Simulation summary

When BP on WSSe (S-W-Se from the bottom) in AbA Ca stacking (sites lettered from the bottom, anions in capitals, strained to a common lattice) is calculated with HSE06-D3(BJ) on r²SCAN+rVV10 geometries (remark: not checked against measurements; sensitive to the layer spacing, which this method didn't relax), the energy referenced to the AbA Bc stacking configuration is 61.30 meV per unit cell. We ran r²SCAN+rVV10 on a bilayer of boron phosphide on MoSSe (S-Mo-Se from the bottom) in AbA Ab stacking (sites lettered from the bottom, anions in capitals, strained to a common lattice) (remark: not checked against measurements) and found that its energy referenced to the AbA Bc stacking configuration is 45.72 meV per unit cell, its vertical distance between the nearest atomic planes of adjacent layers is 3.795 Å and its electrostatic potential step Δφ across the slab (vacuum above minus below) is 830.4 mV.